[DD-PBE0 on HSE06 geometries] hexagonal lanthanum sesquioxide, Si_La-N_O complex, charge -1, spin 1/2, on the O site with 4 La at a mean 2.39 Å, about C1 symmetry, nucleus: La with 7 O at 2.40 to 2.91 Å, 3.81 Å from the atom with the most spin (remark: this charge is never the stable one; the cell is far too small for this state): net spin on the atom (in its Voronoi cell) = 0.123 electrons
[r2SCAN with a full core hole] amorphous In-Zn oxide (In:Zn = 5:1), hydroxyl's O at interstitial H (charge +1) (remark: such values missed their lab check; a learned potential made the glass; some sites include a lasting rearrangement of the glass): centroid of the O K-edge absorption (over 528 to 548 eV, with 1 eV broadening, calibrated to ZnO's measured peak, mean over 28 sites) = 539.21 eV, centroid of the O K-edge absorption (over 528 to 548 eV, with 1 eV broadening, calibrated to ZnO's measured peak, lowest of 28 sites) = 538.74 eV, centroid of the O K-edge absorption (over 528 to 548 eV, with 1 eV broadening, calibrated to ZnO's measured peak, highest of 28 sites) = 539.56 eV, scatter (1σ) of the centroid of the O K-edge absorption (over 28 sites) = 0.21 eV, centroid of the O K-edge absorption (over 528 to 548 eV, with 1 eV broadening, calibrated to ZnO's measured peak, mean over the 6 sites where it's bonded to 2 In and 1 Zn) = 539.20 eV, centroid of the O K-edge absorption (over 528 to 548 eV, with 1 eV broadening, calibrated to ZnO's measured peak, mean over the 17 sites where it's bonded to 3 In) = 539.20 eV
[harmonic transition-state theory on r2SCAN+rVV10//rev-vdW-DF2] CH3OH* → CH3O* + H* on the Al-terminated D0₂₃ ZrAl3(110) surface (remark: the same calculation in rev-vdW-DF2 missed its lab check on barriers): log10 of the forward rate constant in s⁻¹ (200 °C) = 9.2, log10 of the forward rate constant in s⁻¹ (300 °C) = 9.9, log10 of the forward rate constant in s⁻¹ (400 °C) = 10.3, log10 of the backward rate constant in s⁻¹ (300 °C, per site at unit coverages) = -2.8, log10 of the reaction probability per collision from the gas (300 °C) = 0.0
[DD-PBE0 on HSE06 geometries] ordered Hf0.5Zr0.5O2 (Pc), point defect Ta_Hf, polar orthorhombic phase, Hf and Zr in alternate (001) planes, charge -2, spin 1/2, about C1 symmetry, nucleus: Zr with 7 O at 2.04 to 2.25 Å, 3.4 Å from the atom with the most spin (remark: not checked against measurements; this charge is never the stable one): quadrupole coupling eQVzz/h of ⁹¹Zr = 25.1 MHz
[DD-PBE0 on HSE06 geometries] monoclinic HfO2 (P21/c), Mg on Hf's site next to Y on Hf's site, charge 0, spin 1/2, about C1 symmetry, nucleus: O with 1 O at 1.32 Å, 1 Hf at 2.29 Å and 1 Mg at 2.30 Å, with the most spin: isotropic ¹⁷O hyperfine coupling a = -38.3 MHz, axial ¹⁷O hyperfine coupling b (A∥ = a + 2b) = -79.4 MHz, net spin on the atom (in its Voronoi cell) = 0.442 electrons
[harmonic transition-state theory on RPBE//rev-vdW-DF2] reaction Sc(MeCp)3* → Sc(MeCp)2* + (MeCp)* on Al/Sc-terminated Al3Sc(111) precovered with 2.5 CH3CH(CH2)CH3 per nm², 2.03 nm² cell (remark: the barrier may be too high, as the path starts above the reactants' lowest state; only an estimate, as no saddle converged; may be too fast, as any rise to the separated fragments isn't counted; the reactant is unbound in this method, so this means little): log10 of the forward rate constant in s⁻¹ (200 °C) = -10.8, log10 of the forward rate constant in s⁻¹ (300 °C) = -6.7, log10 of the forward rate constant in s⁻¹ (400 °C) = -3.9
[rev-vdW-DF2 with HSE06 band edges] monoclinic diarsenic triselenide (P2_1/c), point defect Ag_i, with the pure elements as reservoirs (remark: a lower state may be missing; not checked against measurements): formation energy with Fermi level in mid gap = 0.29 eV, most stable charge with Fermi level in mid gap = 1 e
[PBE0-D3(BJ)//ωB97X-D3(BJ)] the reactant complex of the gas-phase abstraction MoH2(EtCp)2 + OH → MoH2(cyclo[C(CHCH3)CHCHCHCH])(EtCp) + H2O, doublet (remark: not checked against measurements): enthalpy at 298 K relative to the separated reactants = -132.3 kJ/mol
[HISS] arsenic dangling bond backed by two Ga atoms and one As atom, near an Al2O3/GaAs(001) (As-terminated) interface, 1.2 Å into the GaAs from interface 1, the upper As-terminated (001) face of GaAs against Al2O3, total charge 0, reaction: As• + HF → As-F + H (remark: one path at one site in one model; the dangling bond's spin starts on another atom; an end point may not be fully relaxed; not checked against measurements): reaction energy from separated reactants to separated products = 1.23 eV
[DFT-HSE06] O vacancy in the vicinity of the a-SiO2/a-La2O3 interface, 6.1 Å into the amorphous La2O3 from interface 1, at a site bonded to 4 La (remark: one site in one model): net spin moment (charge state 0) = 0.00 μB, shortest distance across the vacancy, La-La (charge state 0) = 4.17 Å, largest Hirshfeld spin of one atom, on La (charge state 0) = -0.10 μB
[r2SCAN with half a core hole] amorphous GaZnO_x (Ga/Zn = 2/1), O atom (neighbours Ga at 1.82 Å (which has 4 O), Ga at 1.84 Å (4 O), Zn at 2.05 Å (4 O)), defect-free, quenched sample 4, 1 eV broadening, energy scale calibrated to ZnO's measured peak (remark: not checked against measurements; a learned potential made the glass): peak cross-section of the O K-edge absorption (1st of 2 peaks) = 1.18 Mb, peak cross-section of the O K-edge absorption (2nd of 2 peaks) = 0.47 Mb
[DFT-HSE06] gallium mononitride, Zn_Ga-Cd_Ga complex, net spin 2 μB at charge 0 and 1 μB at charge -1 (remark: such energies were too low in their lab check): vertical emission energy if radiative (electron capture at charge 0) = 2.45 eV, vertical photoionization energy (hole release from charge 0) = 0.76 eV
[DFT-r2SCAN] amorphous InGaO_x (In/Ga = 1/5), O atom (bonded to 3 Ga; 3.38 Å from the defect) at interstitial H (charge -1; as a hydroxyl; nearest metals Ga at 2.3 Å, Ga at 2.5 Å, Ga at 2.6 Å, Ga at 2.7 Å and Ga at 2.7 Å) (remark: such values missed their lab check; a learned potential made the glass; metals trap two of the electrons, and in HSE06 such forms are almost never as stable as charge +1; includes a lasting rearrangement of the glass): quadrupole coupling C_Q of ¹⁷O = 5.96 MHz, field-gradient asymmetry η = 0.09
[DFT-HSE06] an O vacancy with added 2 H near the interface of orthorhombic HfO2(100) on amorphous SiO2, 0.7 Å into the orthorhombic HfO2 from interface 1 (remark: one site in one model): net spin moment (charge state +2) = 0.00 μB
[LAK ΔSCF on r2SCAN geometries] amorphous Ga-Zn oxide (Ga:Zn = 1:5), nearest metal to an H on metal at an O vacancy holding one H (charge -1; with two electrons trapped on metals) (remark: not checked against measurements; a learned potential made the glass; without the cell's charged background, about 0.2 eV higher per unit of positive charge; some sites may ionize in a larger cell; most sites are probably less stable than at charge +1): core-level Ga 2p binding-energy shift (relative to its element's mean in the defect-free film, mean over 4 sites where that is Ga) = -0.06 eV, core-level Ga 2p binding-energy shift (relative to its element's mean in the defect-free film, lowest of 4 sites where that is Ga) = -0.37 eV, core-level Ga 2p binding-energy shift (relative to its element's mean in the defect-free film, highest of 4 sites where that is Ga) = 0.47 eV
[r2SCAN on r2SCAN+rVV10 geometries] bare (-111) surface of monoclinic ZrO2, surface Zr atom (bonded to 6 O, and to F of the adsorbate; 0.8 Å below the adsorbate-free surface's top heavy atom) beside intact adsorbed HF, coverage 0.75 per nm² (remark: at best metastable, as a reacted form is lower): Bader charge of Zr (ground state) = 2.64 e, Bader charge of Zr (with the core hole, counting its charge) = 2.69 e
[DFT-r2SCAN] amorphous phase of In-Ga-Zn-O with 4:1:1 cation stoichiometry, O atom (bonded to 3 In and 1 Zn; 2.02 Å from the defect) at an O vacancy holding two H (charge +2; as one H on metal and a hydroxyl; the missing O was bonded to 3 In; nearest metals In at 2.1 Å, In at 2.1 Å, In at 2.2 Å, In at 3.0 Å and In at 3.5 Å) (remark: not checked against measurements; a learned potential made the glass; the structure isn't a minimum in HSE06; without the cell's charged background, about 0.2 eV higher per unit of positive charge; with the core hole its sign may differ): initial-state O 1s binding-energy shift (relative to its element's mean in the defect-free film) = 0.07 eV, initial-state O 1s binding-energy shift (relative to the same atom without the defect) = 0.17 eV
[DFT-r2SCAN] amorphous InGaO_x (In/Ga = 1/2), O atom (bonded to 3 In and 1 Ga at 1.91 to 2.21 Å), defect-free, quenched sample 5 (remark: such values missed their lab check; a learned potential made the glass): quadrupole coupling C_Q of ¹⁷O = 1.40 MHz, field-gradient asymmetry η = 0.79
[rev-vdW-DF2] SiO2(101) (α-cristobalite, 4.9 single silanols/nm²), band of the Si-O stretch of OH bonded to Hf and Si (one mode per cell) at the reacting site before the step O-HfBr3* + NH3 → O-HfBr2(NH2)* + HBr (earlier: HfBr4 binds at O-H and loses Br as HBr), 1.6 nm² cell: mean length of the stretching bonds = 1.689 Å
[LAK on r2SCAN geometries] bulk ZnSe (F-43m) in which Na substitutes for 6.25% of the Zn (N_Na = 1.4×10²¹ cm⁻³), periodic array of neutral dopants, at the undoped r2SCAN lattice, no spin-orbit coupling (remark: not checked against measurements): number of free holes per dopant = 1
[r2SCAN ΔSCF] amorphous phase of In-Ga-Zn-O with 1:4:1 cation stoichiometry, O atom (neighbours Ga at 1.78 Å (which has 3 O), Ga at 1.88 Å (5 O), Zn at 1.93 Å (5 O); 2.77 Å from the defect) at an O vacancy holding one H (charge -1; as H on metal; the missing O was bonded to 3 Ga; nearest metals Ga at 1.6 Å, Ga at 1.7 Å, Ga at 2.1 Å, Ga at 3.4 Å and Ga at 3.5 Å) (remark: not checked against measurements; a learned potential made the glass; metals trap two of the electrons, and in HSE06 such forms are almost never as stable as charge +1; without the cell's charged background, about 0.2 eV higher per unit of positive charge): core-level O 1s binding-energy shift (relative to its element's mean in the defect-free film) = -0.79 eV
[HSE06 on r2SCAN geometries] amorphous GaZnO_x (Ga/Zn = 1/2), O atom (bonded to 1 Ga and 3 Zn; 2.64 Å from the defect) at an O vacancy holding one H (charge -1; as H on metal; the missing O was bonded to 1 Ga and 3 Zn; nearest metals Zn at 1.3 Å, Ga at 1.7 Å, Zn at 2.0 Å, Zn at 2.1 Å and Zn at 3.2 Å) (remark: such values missed their lab check; a learned potential made the glass; it may ionize in a larger cell; metals trap two of the electrons, and in HSE06 such forms are almost never as stable as charge +1): quadrupole coupling C_Q of ¹⁷O = 2.67 MHz
[r2SCAN+rVV10] hydroxylated α-Al2O3(0001), with 15.3 bridging OH per nm², reaction O-H* + SiF4 → O-SiF3* + HF (first ligand exchange), 1.37 nm² cell: change in the cell's outward dipole (after the step, with any gaseous product gone, from the surface before the step) = -0.52 e Å
[PBEsol ΔSCF on r2SCAN+rVV10 geometries] TiO2(001) (anatase, hydroxylated, terminal OH at 4.7 nm⁻²), C atom (in C4H8O; bonded to 2 H and 2 C; one of 2 alike) of reacted butanal (turned into C4H9O2 (with OH from the slab, on Ti)), coverage 0.78 per nm² (remark: the real surface's full reconstruction is left out; other products may be lower): core-level C 1s binding energy (from the vacuum level of the adsorbate-free surface, calibrated to one measured line) = 290.04 eV
[B2GP-PLYP-D3(BJ)//ωB97X-D3(BJ)] the gas-phase dissociative electron attachment e⁻ + NbCl5(NHMe2) → NbCl4(NHMe2)⁻ + Cl (remark: not checked against measurements): thermochemical threshold energy at 0 K = 0.92 eV
[rev-vdW-DF2] the reaction 3 Rh(Me-amd)(CO)2(g) + 2 Si2H6(g) → Rh3Si4(s) + 3 CH3NCCH2(g) + 3 HCN(g) + 6 CO(g) + 21/2 H2(g), Me-amd: N,N'-dimethylacetamidinate (remark: this method missed its lab check, putting depositions too far uphill): electronic reaction energy = 8.12 eV, reaction free energy with each gas at 1 bar (200 °C) = -4.71 eV, reaction free energy with each gas at 1 bar (300 °C) = -6.97 eV, reaction free energy with each gas at 1 bar (400 °C) = -9.24 eV
[DFT-r2SCAN] amorphous InGaZnO4 (cooled at 270 K/ps), O atom (neighbours Ga at 1.84 Å (which has 4 O), Ga at 1.91 Å (4 O), Zn at 2.00 Å (4 O); 3.77 Å from the defect) at an O vacancy holding one H (charge 0; as H on metal; the missing O was bonded to 1 In, 1 Ga and 1 Zn; nearest metals Ga at 1.3 Å, Zn at 2.2 Å, In at 2.3 Å, In at 3.1 Å and Ga at 3.5 Å) (remark: not checked against measurements; a learned potential made the glass; it may ionize in a larger cell; this form is never the stable one in HSE06): isotropic ¹⁷O hyperfine coupling = -44.7 MHz, principal ¹⁷O hyperfine value (smallest in size) = -39.0 MHz, principal ¹⁷O hyperfine value (middle in size) = -39.0 MHz, principal ¹⁷O hyperfine value (largest in size) = -56.1 MHz
[rev-vdW-DF2] SiHCl3 on Si-terminated C54 TiSi2(111) with preadsorbed CH3 (8.8 nm⁻²), 1.36 nm² cell (remark: the surface itself rearranges; may include a further rebuilding of the surface): longest Cl-Si bond length within the adsorbate = 2.05 Å, Si-H bond length within the adsorbate = 1.48 Å
[DFT-r2SCAN] TiTaN2 (I4_1/amd), interstitial cadmium (Cd_i) diffusion, an ordered alloy: Bader charge of Cd (in the lowest state) = 1.07 e, magnetic moment of Cd (in the lowest state) = 0 μB, relaxation volume (in the lowest state) = 29.0 Å³, shortest Cd-N distance (in the lowest state) = 2.13 Å, shortest Cd-Ti distance (in the lowest state) = 2.54 Å
[LC-ωPBE-D3(BJ)/SMD//B3LYP-D4] Si–As bond cleavage in SiH2(OH)–AsH2 (cluster model of As-doped Si) by aqueous NH2O⁻, 3 further explicit waters, etchant at 1 mol/L, associative path (remark: this method missed its lab check; the change with temperature is unreliable): log10 of the Eyring rate per bond in s⁻¹ (80 °C, 1 mol/L of etchant) = 7.7
[r2SCAN on r2SCAN+rVV10 geometries] chlorine-passivated Si(100)-2×1 surface with a single Cl on every dimer atom, C atom (in C6H18AlN3; bonded to 3 H and N; C-N 1.44 Å; one of 4 alike) of reacted Al(NMe2)3 (turned into C6H18AlClN3 (with Cl from the slab, on Si)), coverage 0.85 per nm² (remark: other products may be lower): Bader charge of C (ground state) = 0.45 e, Bader charge of C (with the core hole, counting its charge) = -0.75 e, adsorbate's gain of Bader electrons with the core hole (which overstates the charge transfer) = 0.12, range of the initial-state C 1s shifts over the like atoms (highest less lowest) = 0.21 eV
[r2SCAN-D4/SMD//B3LYP-D4] oxalic-acid-induced cleavage of the Zn-O bond in the Zn(OH)(H2O)2-OSn(OH)3 cluster model of an In, Ga, Zn or Sn oxide (e.g. IGZO or ITO), in aqueous solution, 3 further explicit waters, etchant at 1 mol/L, a path on which the metal first binds the new group (remark: this method missed its lab check; the change with temperature is unreliable; the metal has fewer neighbors than in many solids, so may react far more easily than its film; the metal may hold too few waters; ωB97M-V's barriers on metals are below measured ones; forms with a further bridge, which can be much lower, were left out): log10 of the Eyring rate per bond in s⁻¹ (80 °C, 1 mol/L of etchant) = 11.2